Q: What does transition-state theory on r²SCAN+rVV10 give for the reaction NH2* + OctPO3H2 → C8H18O3P* + NH3 (OctPO3H2 = octylphosphonic acid) on a-Si3N4 with 4.3 NH2/nm² and 4.3 NH/nm² (2.33 nm² cell, gas at 10 Pa) (remark: this method missed its lab check on sticking probabilities; its edge-sharing tetrahedra may be unusually reactive; one patch of a glass that a learned potential made; other bonds change too; the slab has a lower form; with estimated vibrations)?
A: The log10 of the net rate per site in s⁻¹ at 150 °C, for this reaction in the absence of competing ones is 4.2, the log10 of the net rate per site in s⁻¹ at 250 °C, for this reaction in the absence of competing ones is 4.2, the log10 of the net rate per site in s⁻¹ at 350 °C, for this reaction in the absence of competing ones is 4.2 and the log10 of the net rate per site in s⁻¹ at 450 °C, for this reaction in the absence of competing ones is 3.8.

Task: estimate the transition-state theory on ωB97M-V//r²SCAN+rVV10 result for the reaction OH* + PhSH → SPh* + H2O (PhSH = benzenethiol) on methylated a-SiO2 (SiOCH model) with 2.8 Si-CH3 and 1.4 OH per nm² (1.45 nm² cell, gas at 10 Pa) (remark: r2SCAN+rVV10 missed its lab check on sticking probabilities; one patch of a glass that a learned potential made; the slab may have a lower form).
Answer: log10 of the net rate per site in s⁻¹ at 150 °C, for this reaction in the absence of competing ones -14.6, log10 of the net rate per site in s⁻¹ at 250 °C, for this reaction in the absence of competing ones -12.0, log10 of the net rate per site in s⁻¹ at 350 °C, for this reaction in the absence of competing ones -10.3 and log10 of the net rate per site in s⁻¹ at 450 °C, for this reaction in the absence of competing ones -9.0

Task: estimate the transition-state theory on rev-vdW-DF2//r²SCAN+rVV10 result for the reaction SiPh(OMe)3 → C9H13O3Si* + H* (by C-H scission; SiPh(OMe)3 = trimethoxy(phenyl)silane) on clean (110) surface of molybdenum (1.12 nm² cell, gas at 10 Pa) (remark: this method missed its lab check on sticking probabilities; crowded by its periodic images; with estimated vibrations).
Answer: log10 of the net rate per site in s⁻¹ at 150 °C, for this reaction in the absence of competing ones 3.4, log10 of the net rate per site in s⁻¹ at 250 °C, for this reaction in the absence of competing ones 4.2, log10 of the net rate per site in s⁻¹ at 350 °C, for this reaction in the absence of competing ones 4.2 and log10 of the net rate per site in s⁻¹ at 450 °C, for this reaction in the absence of competing ones 4.1

Task: estimate the transition-state theory on r²SCAN+rVV10 result for the reaction Hf(NMe2)4 → C8H23HfN4* + H* (by C-H scission; Hf(NMe2)4 = tetrakis(dimethylamido)hafnium) at a full inhibitor layer of benzenethiol (bound by PhSH → C6H5* + S* + ½ H2; 1.9 per nm²), less one molecule per cell, on bare Ru(0001) (1.57 nm² cell, gas at 10 Pa) (remark: not checked against measurements; assumes that the H is carried off; with estimated vibrations).
Answer: log10 of the net rate per site in s⁻¹ at 150 °C, for this reaction in the absence of competing ones 4.1, log10 of the net rate per site in s⁻¹ at 250 °C, for this reaction in the absence of competing ones 4.1 and log10 of the net rate per site in s⁻¹ at 350 °C, for this reaction in the absence of competing ones 4.0

Q: What does transition-state theory on optB88-vdW//r²SCAN+rVV10 give for the reaction [C4H4N]* + HfCl4 → Cl* + [C4H4N]HfCl3 at a full inhibitor layer of pyrrole (bound by pyrrole + OH* → C4H4N* + H2O; 3.3 per nm²), less one molecule per cell, on a-HfO2 with an OH site density of 6.7 sites/nm² (1.19 nm² cell, gas at 10 Pa) (remark: not checked against measurements; from a constrained structure, not a true saddle; in the adsorbed product the ligand only bridges to the surface; one patch of a glass that a learned potential made; the products lie above the transition state; the separated products may be too high; with estimated vibrations)?
A: The log10 of the net rate per site in s⁻¹ at 150 °C, for this reaction in the absence of competing ones is -7.0, the log10 of the net rate per site in s⁻¹ at 250 °C, for this reaction in the absence of competing ones is -2.1 and the log10 of the net rate per site in s⁻¹ at 350 °C, for this reaction in the absence of competing ones is 1.1.

Task: estimate the transition-state theory on optB88-vdW//r²SCAN+rVV10 result for the reaction Hf(MeCp)2Me(OMe) → Hf(MeCp)2(OMe)* + Me* (Hf(MeCp)2Me(OMe) = methoxo(methyl)bis(methylcyclopentadienyl)hafnium) at a full inhibitor layer of butylphosphonic acid (bound by BuPO3H2 → PC4H10O3* + ½ H2; 5.4 per nm²) on clean (111) surface of copper (1.48 nm² cell, gas at 10 Pa) (remark: not checked against measurements; a product has no bond to the surface, and might desorb; a surface atom is drawn up, over an unknown barrier; from a constrained structure, not a true saddle; the inhibitors move aside, over an unknown barrier; the product can fall back, so it assumes a further step that takes 1 s; the top may be a constrained point on the way into the layer; with estimated vibrations).
Answer: log10 of the net rate per site in s⁻¹ at 150 °C, for this reaction in the absence of competing ones -36.7, log10 of the net rate per site in s⁻¹ at 250 °C, for this reaction in the absence of competing ones -32.6 and log10 of the net rate per site in s⁻¹ at 350 °C, for this reaction in the absence of competing ones -29.8

Q: What does transition-state theory on rev-vdW-DF2//r²SCAN+rVV10 give for the reaction [C4H9O3P]H* + MoOCl4 → [C4H9O3P]MoOCl3* + HCl at a full inhibitor layer of butylphosphonic acid (bound by BuPO3H2 + OH* → PC4H10O3* + H2O; 5.4 per nm²) on amorphous Al2O3 with 7.2 OH per nm² (1.11 nm² cell, gas at 10 Pa) (remark: not checked against measurements; a chelated product may be lower; from a constrained structure, not a true saddle; one patch of a glass that a learned potential made; other bonds change too; the reference layer relaxed to a lower form; the slab has a lower form; the true top may be higher; with estimated vibrations)?
A: The log10 of the net rate per site in s⁻¹ at 250 °C, for this reaction in the absence of competing ones is -9.9, the log10 of the net rate per site in s⁻¹ at 400 °C, for this reaction in the absence of competing ones is -7.8 and the log10 of the net rate per site in s⁻¹ at 550 °C, for this reaction in the absence of competing ones is -6.4.

Task: estimate the transition-state theory on r²SCAN+rVV10 result for the reaction Si-H* + RuO4 → Si-(RuO4·H)* on Si(100)-(2×1), with one H on each dimer atom (1.18 nm² cell, gas at 10 Pa) (remark: this method missed its lab check on sticking probabilities; a lower path may exist; a lower, reacted state exists; an electron probably moves on adsorption; with estimated vibrations).
Answer: log10 of the net rate per site in s⁻¹ at 150 °C, for this reaction in the absence of competing ones 1.3, log10 of the net rate per site in s⁻¹ at 250 °C, for this reaction in the absence of competing ones 1.2, log10 of the net rate per site in s⁻¹ at 350 °C, for this reaction in the absence of competing ones 1.1 and log10 of the net rate per site in s⁻¹ at 450 °C, for this reaction in the absence of competing ones 1.0

Task: estimate the transition-state theory on rev-vdW-DF2//r²SCAN+rVV10 result for the reaction C2H5S* → C2H4 + SH* at a full inhibitor layer of diethyl sulfide (bound by Et2S → C2H5S* + C2H5*; 2.7 per nm²) on clean (110) surface of tungsten (1.48 nm² cell) (remark: r2SCAN+rVV10 missed its lab check on layers' densities and losses; a higher saddle may lie on the way; the loss may only thin the layer; with estimated vibrations).
Answer: log10 of the net rate per site in s⁻¹ at 150 °C, for this reaction in the absence of competing ones -2.7, log10 of the net rate per site in s⁻¹ at 250 °C, for this reaction in the absence of competing ones 0.4, log10 of the net rate per site in s⁻¹ at 350 °C, for this reaction in the absence of competing ones 2.5 and log10 of the net rate per site in s⁻¹ at 450 °C, for this reaction in the absence of competing ones 4.0

Q: What does transition-state theory on r²SCAN+rVV10 give for the reaction O-H* + Hf(NMe2)4 → O-Hf(NMe2)3* + HNMe2 (Hf(NMe2)4 = tetrakis(dimethylamido)hafnium) at a full inhibitor layer of trimethoxy(propyl)silane (bound by Si(nPr)(OMe)3 + H* → SiC5H13O2* + CH4O; 1.6 per nm²) on a-Ta2O5 with an OH site density of 4.7 sites/nm² (1.27 nm² cell, gas at 10 Pa) (remark: not checked against measurements; one patch of a glass that a learned potential made; other bonds change too; the slab has a lower form; with estimated vibrations)?
A: The log10 of the net rate per site in s⁻¹ at 150 °C, for this reaction in the absence of competing ones is 4.1, the log10 of the net rate per site in s⁻¹ at 250 °C, for this reaction in the absence of competing ones is 4.1 and the log10 of the net rate per site in s⁻¹ at 350 °C, for this reaction in the absence of competing ones is 3.6.

Q: What does transition-state theory on optB88-vdW//r²SCAN+rVV10 give for the reaction WF6 → WF5* + F* at a full inhibitor layer of bis(dimethylamino)dimethylsilane (bound by SiMe2(NMe2)2 → SiC4H12N* + C2H6N*; 1.1 per nm²), less one molecule per cell, on bare TiN(100) (1.78 nm² cell, gas at 10 Pa) (remark: not checked against measurements; its electronic state is in doubt; with estimated vibrations)?
A: The log10 of the net rate per site in s⁻¹ at 250 °C, for this reaction in the absence of competing ones is 4.1, the log10 of the net rate per site in s⁻¹ at 400 °C, for this reaction in the absence of competing ones is 4.1 and the log10 of the net rate per site in s⁻¹ at 550 °C, for this reaction in the absence of competing ones is 4.0.

Task: estimate the transition-state theory on optB88-vdW//r²SCAN+rVV10 result for the reaction [C4H9S]* + MoCl5 → Cl* + [C4H9S]MoCl4 at a full inhibitor layer of butanethiol (bound by BuSH + OH* → C4H9S* + H2O; 5.7 per nm²) on native oxide of Co metal (wurtzite CoO(0001) model, 5.7 bridging OH groups per nm²) (1.40 nm² cell, gas at 10 Pa) (remark: not checked against measurements; a higher saddle may lie on the way; from a constrained structure, not a true saddle; in the adsorbed product the ligand only bridges to the surface; its electronic state is in doubt; other bonds change too; the separated products may be too high; this method nearly closes the oxide's gap; with estimated vibrations).
Answer: log10 of the net rate per site in s⁻¹ at 250 °C, for this reaction in the absence of competing ones -14.7, log10 of the net rate per site in s⁻¹ at 400 °C, for this reaction in the absence of competing ones -11.5 and log10 of the net rate per site in s⁻¹ at 550 °C, for this reaction in the absence of competing ones -9.4